Calculated properties

the reaction RuCl4* + H* → RuCl3* + HCl* on Al/Ru-terminated RuAl(110)
functional: optB88-vdW//rev-vdW-DF2
remark: this method puts whole depositions too far uphill
reaction energy at infinite separation of the adsorbed species: 1.99 eV

Mo/Pd(111) (single adatom, B step, triangular microfacet)
functional: transition-state theory on PBEsol
remark: the same calculation in r2SCAN+rVV10 missed its lab check on barriers; the adatom is metastable, as it's lower once it enters or rearranges the surface; the program warned about an electronic state; functionals disagree on its spin; the prefactor is assumed, and may be tenfold off
ledge-diffusion hop rate per path along the step bottom at 25 °C: 1.3e+06 s⁻¹
ledge-diffusion hop rate per path along the step bottom at 100 °C: 2.7e+07 s⁻¹
ledge-diffusion hop rate per path along the step bottom at 250 °C: 8.4e+08 s⁻¹
ledge-diffusion hop rate per path along the step bottom at 400 °C: 5.7e+09 s⁻¹

the reaction 5 Ti(CH3)2Cp2(g) + 3 SiH3CH3(g) → Ti5Si3(s) + 10 CpH(g) + 13/2 C2H4(g) + 6 H2(g)
functional: r2SCAN+rVV10//rev-vdW-DF2
remark: this method missed its lab check, putting depositions too far uphill
reaction energy (electronic): 12.96 eV
reaction free energy at 200 °C with each gas at 1 bar: 2.19 eV
reaction free energy at 300 °C with each gas at 1 bar: 0.16 eV
reaction free energy at 400 °C with each gas at 1 bar: -1.83 eV

[Ge(H₂PO₄)₂(OH)₃]⁻ in aqueous solution, trigonal bipyramidal, singlet, ligand bound by 2 phosphoryl O, protonated at phosphoryl O ×4; ligand, in any protonation state: phosphate
functional: ωB97M-V/SMD//B3LYP-D4 with no outer waters
lowest germanium–phosphoryl O Wiberg bond order: 0.48
max WBI(Ge–O_phosphoryl) to the ligand: 0.49
lowest Ge–OH WBI: 0.70
highest Wiberg bond index (WBI) between Ge and a hydroxide ligand: 0.77

single interstitial Sn atom in a-HfO₂, charge state +4, EF at midgap, averaged over the lowest-energy site of each cell
functional: r2SCAN+rVV10 on r2SCAN geometries
remark: not checked against measurements; a learned potential made the glass
E_sol (ref. bulk Sn): 1.73 eV
dissolution energy with respect to a free Sn atom: -1.66 eV

O-vacancy defect close to the Al₂O₃-on-GaAs(001) interface (GaAs termination: Ga), 0.1 Å into the amorphous Al2O3 from interface 1, the upper cation-terminated (001) face of GaAs against Al2O3
functional: HSE
remark: one site in one model; one charge is only metastable; the glass itself may hold the carrier; includes a wider rearrangement of the stack; this method missed its lab check
defect transition level (0/-1) above EV of GaAs: 2.12 eV
defect transition level (0/-2) above EV of GaAs: 1.79 eV

interstitial boron just below the Ni/Si-terminated (010) surface of NiSi, axes b < a < c, 1.7 B atoms/nm², most stable site up to 2.15 Å deep
functional: rev-vdW-DF2
remark: a host atom moved far off its site; metastable, as a structure with a displaced host atom lies over 1 eV lower
B height above the topmost atoms of the clean surface: -1.50 Å
closest boron–silicon contact distance: 2.05 Å
closest boron–nickel contact distance: 2.06 Å
Bader charge on B: -1.32 e

Si-I, Au–C defect pair (Au_Si–Cᵢ), M_tot = 0 μ_B at q = -1, M_tot = 1 μ_B at q = -2
functional: DD-r2SCAN
remark: the same atoms are lower as another defect; the spin is unsure; may be a broken-symmetry spin state
(2-/-) level relative to the valence band maximum: 1.05 eV
(2-/-) level's depth below the conduction band minimum: 0.10 eV

BP [F-43m, no. 216], under (111)[-1-12] shear, all other stress components relaxed
functional: r²SCAN
remark: this method missed its lab check
theoretical strength in shear τth (first local maximum of the Cauchy stress): 40.5 GPa
theoretical strength as a fraction of the shear modulus (τth/μ): 0.254

the reaction C2H2* → CHC* + H* on Mo/Si-terminated tetragonal MoSi2(110)
functional: r2SCAN+rVV10//rev-vdW-DF2
remark: the same calculation in rev-vdW-DF2 missed its lab check
reaction barrier measured from the adsorbed reactant: 1.93 eV
apparent activation energy relative to the gas-phase reactant: -1.41 eV

single indium vacancy near the interface of fully strained In₀.₅Ga₀.₅As on (001)-oriented InP, 6.7 Å inside the InP layer from interface no. 1, 4-fold P coordination
functional: HSE
remark: one site in one model; one charge is only metastable; the defect moves or rebonds away from this site; this method missed its lab check
defect transition level (+1/-3) above EV of In₀.₅Ga₀.₅As: 0.61 eV
EC − Et (+1/-3, In₀.₅Ga₀.₅As): -0.10 eV
defect transition level (+1/-3) above EV of InP: 1.07 eV
EC − Et (+1/-3, InP): 0.25 eV

gas-phase dissociative ionization e⁻ + Si(iBu)Cl3 → Si(iBu)Cl2 + Cl⁺ + 2 e⁻
functional: CCSD(T)//ωB97X-D3(BJ)
remark: not checked against measurements
0 K thermochemical threshold energy: 17.67 eV

N-doped Pca2₁ ZrO₂ with N substituting on 3.12% of the anion sublattice and compensating O vacancies on 1.56% of O sites, sharing the in-plane lattice of the polar phase's (001) film at +2% biaxial strain, in the orientation where its own energy is lowest, Zr₃₂O₆₁N₂ computational cell
functional: r2SCAN+rVV10
Q_Bader(Zr), mean: 2.67 e
Q_Bader(O), mean: -1.35 e
Q_Bader(N), mean: -1.69 e

bare wurtzite ZnO(10-10), ordered monolayer of the thiol C11H24S (R-SH → RS* + H*, R = undecyl, H* on a surface anion), 4.47 molecules per square nanometre, with 3 in the computational cell
functional: rev-vdW-DF2
remark: this kind of calculation missed its lab check
ML thickness (top atom of uncoated substrate to top atom of film, leaving out H): 13.1 Å

O-vacancy complex with 2 N in place of 2 neighboring O, near the interface between amorphous HfO₂ and the amorphous In₃GaZn₂O₈ beneath it, distance from interface 1 into the amorphous In₃GaZn₂O₈: 0.5 Å
functional: HSE
remark: one site in one model; a lower structure may be missing; involves a charge at which two N have bonded as N2 or its anion; the defect moves or rebonds away from this site; not checked against measurements
energy of the passivating reaction with atom exchange against N₂ and O₂ molecules (negative when exothermic), Fermi level mid-gap in amorphous In₃GaZn₂O₈: 2.83 eV

thermal ALD of TiSi2 on Si-terminated C49-TiSi2(021) (axes a < c < b) from TiCpCl3, then SiCl4, then H2, doses: 10 Pa for 2 s then 100 Pa for 10 s then 100 Pa for 10 s, with 5 s purges
functional: a mean-field microkinetic model on optB88-vdW//rev-vdW-DF2 (worse than guessing on published processes)
remark: this model missed its lab check; the model has no sink for the precursor's carbon, so any that stays limits growth; no growth of TiSi2, with solid SiC favoured; that may be false, as this functional puts deposition too far uphill
net Si gain per ALD cycle at a substrate temperature of 100 °C: 0.00 atoms/nm²
net Ti gain per ALD cycle at a substrate temperature of 100 °C: 0.00 atoms/nm²
net Si gain per ALD cycle at a substrate temperature of 200 °C: 0.00 atoms/nm²
net Ti gain per ALD cycle at a substrate temperature of 200 °C: 0.00 atoms/nm²
net Si gain per ALD cycle at a substrate temperature of 300 °C: 0.00 atoms/nm²
net Ti gain per ALD cycle at a substrate temperature of 300 °C: 0.00 atoms/nm²

2H-stacked MoS₂ (P63/mmc) in which antimony substitutes for 2.08% of the sulfur atoms (impurity density 7.7×10²⁰ cm⁻³), layered crystal in bulk form, neutral dopant superlattice, r2SCAN+rVV10 cell parameters of the undoped host, SOC excluded
functional: HSE06 on r2SCAN+rVV10 geometries
remark: not checked against measurements; its carriers are neither clearly free nor bound
shift with doping of the lowest-lying state of the split conduction band minimum (CBM): -0.008 eV
spectral weight of the lowest CBM-derived level: 88 %
change in energy on doping of the second-lowest level arising from the conduction band edge splitting: 0.122 eV
spectral weight of the second-lowest CBM-derived level: 8 %

gas-phase RhF₆ + BCl₃ ligand-exchange product complex before dissociation into RhClF₅ and BCl₂F, quartet state
functional: ωB97X-D3(BJ)
entropy change from the isolated reactants at 298 K and 1 bar: -137.4 J/(mol K)
F···B separation in the additional bonding contact between the reactants: 1.47 Å
Mayer bond order for the additional inter-reactant F-B bond: 0.73
Hirshfeld charge of the first reactant fragment: -0.15 e
net spin population (α − β) on the first reactant moiety: 1.98

cubic diamond (C), substitutional vanadium atom, M_tot = 1 μ_B at q = 0, M_tot = 2 μ_B at q = -1
functional: HSE
remark: such values missed their lab check
energy released on relaxing charge state 0 from the equilibrium geometry of charge state -1 to its own: 0.05 eV
dimensionless Huang–Rhys coupling constant S for the defect relaxing in charge state 0 from its charge -1 geometry: 0.59
effective phonon energy ħΩ in charge state 0, along the 0/-1 configuration coordinate: 86 meV
energy released on relaxing charge state -1 from the equilibrium geometry of charge state 0 to its own: 0.05 eV
dimensionless Huang–Rhys coupling constant S for the defect relaxing in charge state -1 from its charge 0 geometry: 0.60
effective phonon energy ħΩ in charge state -1, along the 0/-1 configuration coordinate: 89 meV

O vacancy with added S near the amorphous SiO₂/amorphous InGaZnO₄ interface, distance from interface 1 into the amorphous SiO₂: 5.6 Å
functional: r²SCAN
remark: one site in one model; one charge is only metastable; the same calculation in HSE06 missed its lab check
(+1/0) charge transition level above the VBM of amorphous InGaZnO₄: 1.64 eV

NbAs [I4₁md, no. 109], freestanding (112) thin film (t = 1.13 nm), asymmetric slab of 10 atomic layers, ordered N adlayer (3.2 atoms/nm²) on the Nb-terminated top surface
functional: r²SCAN
remark: not checked against measurements; magnetic here, unlike the bulk, perhaps spuriously
adsorption energy per N atom relative to ½ N₂ (negative = bound, no ZPE): -1.12 eV

HfO₂ [Pca2₁, no. 29], Y–Y defect pair (Y_Hf–Y_Hf), charge -1, spin 1/2, about C1 symmetry, nucleus: Hf with 7 O at 2.05 to 2.21 Å, 2.15 Å from the atom with the most spin
functional: DD-PBE0 on HSE06 geometries
remark: this charge is never the stable one; the electron may be partly the host's own; the isotropic part lacks core polarization
isotropic component of the ¹⁷⁷Hf hyperfine tensor: -20.0 MHz
¹⁷⁷Hf dipolar HFC A_dip (A∥ = A_iso + 2A_dip): 0.65 MHz

the aqueous conversion of [Sn(C2H9N2)(OH)(H2O)3]²⁺ (roughly square pyramidal, singlet, ligand bound by 1 amine N, protonated at amine N) to [Sn(C2H8N2)(H2O)2]²⁺ (seesaw, singlet, ligand bound by 2 amine N), balanced by liquid water; ligand, in any protonation state: ethylenediamine
functional: LC-ωPBE-D3(BJ)/SMD//B3LYP-D4 with no outer waters
remark: not checked against measurements
standard Gibbs free energy change at 25 °C: -26.1 kJ/mol

a-InGaZnO (In:Ga:Zn = 2:3:1), O atom (bonded to 1 In and 2 Ga at 1.82 to 2.32 Å), melt-quench model no. 5, without defects
functional: r²SCAN
remark: such values missed their lab check; a learned potential made the glass
¹⁷O quadrupole coupling constant (C_Q): 5.63 MHz
ηQ: 0.56

regular Si-Si bond with an added H atom near the SiO₂/relaxed Si₀.₂₅Ge₀.₇₅(001) interface, 0.7 Å from interface 2 on the Si₀.₂₅Ge₀.₇₅ side
functional: HSE
remark: one site in one model; shallow levels aren't counted; the passivant doesn't stay bonded at the defect; the defect moves or rebonds away from this site; its rebonding leaves an atom further out short of a bond
charge state with minimum formation energy at the Si₀.₂₅Ge₀.₇₅ VBM: 1 e
q (EF at Si₀.₂₅Ge₀.₇₅ CBM): -1 e

nitrogen vacancy (V_N) in the vicinity of the Si₃N₄/Si(111) interface, a-Si₃N₄ side, 1.2 Å from interface 1, site with 3 Si nearest neighbors
functional: TASK
remark: one site in one model; one charge is only metastable; the defect moves or rebonds away from this site; the same calculation in HSE06 missed its lab check
Fermi energy relative to the Si VBM at which charge states +1 and 0 are equally stable: 1.41 eV

hafnon (HfSiO₄), P–vacancy defect pair (P_Si–V_Si), C1-symmetric defect with net charge 0
functional: r²SCAN
average distance between the defect P atom and 4 neighboring O atoms: 1.539 Å
d(O–O) at the defect: 1.325 Å
total magnetic moment (spin contribution): 1 Bohr magnetons

a Si dangling bond (backed by three O) with added F near the interface of SiO2 on Si(001) under 1.5% biaxial tension, 3.6 Å into the amorphous SiO2 from interface 2
functional: HSE
remark: one site in one model
total spin magnetisation in charge state 0: 0.00 Bohr magnetons
shortest interatomic distance from the F atom to a bonded neighbour, Si, charge state 0: 1.576 Å
IAO partial charge on F (charge state 0): -0.55 e

adsorbed Pd 3-mer on clean rutile-type TiO₂(110), unreacted with the surface
functional: r2SCAN+rVV10
remark: this method missed its lab check; depends on the slab's thickness
energy of the non-flat (heaped or upright) geometry referenced to the flat-lying geometry: 0.60 eV

wurtzite-structure GaN containing 16.7 at.% magnesium and 16.7 at.% zirconium relative to total cations, (0001) film with εxx = εyy = 0% in the film plane, one Ga₃₂Mg₈Zr₈N₄₈ SQS supercell, all dipoles reversed together via the layered hexagonal structure
functional: r²SCAN
remark: the same calculation in r2SCAN+rVV10 missed its lab check; real films switch at far lower fields
intrinsic coercive field from the maximum slope of the switching path, forward: 27.2 MV/cm
backward-switching intrinsic Ec, from the steepest gradient of the energy–polarization path: 27.4 MV/cm

a-InGaZnO (In:Ga:Zn = 1:1:4), O atom (bonded to 2 In and 2 Zn; 2.76 Å from the defect) (the lower in coupling of 2 such) at an O vacancy holding two H (charge 0; as two H on metals; the missing O was bonded to 2 In and 2 Zn; nearest metals In at 2.0 Å, Zn at 2.1 Å, Zn at 2.2 Å, In at 2.9 Å and Ga at 3.1 Å)
functional: LAK on r2SCAN geometries
remark: such values missed their lab check; a learned potential made the glass
¹⁷O quadrupole coupling constant (C_Q): 1.94 MHz

gas-phase reaction SiHCl₃ + (CH₃)₃CNH₂ → SiHCl₂NHC(CH₃)₃ + HCl
functional: r2SCAN-D4//ωB97X-D3(BJ)
remark: the same calculation in ωB97M-V missed its lab check on activation energies
activation enthalpy at 298 K relative to the separated reactants on the singlet surface: 22.8 kJ/mol